DFT results

- vacuum-separated Hf$_{0.5}$Zr$_{0.5}$O$_2$ ($\bar{1}$11) slab containing 6 cation layers and constructed from the monoclinic structure (space group P21/c), Hf–Zr alternating planes, no adsorbates, 2 Lu_Hf + 1 V_O / 44 Å², dopants in the outermost cation layer: r²SCAN+rVV10 (remark: not checked against measurements) solution energy of lutetium for host + bixbyite Lu$_2$O$_3$ → Lu-doped host + monoclinic HfO$_2$ -0.148 eV per Lu, Δ(E$_{vac}$,near − E$_{vac}$,far) on doping (faces near to and far from the dopants) -0.87 eV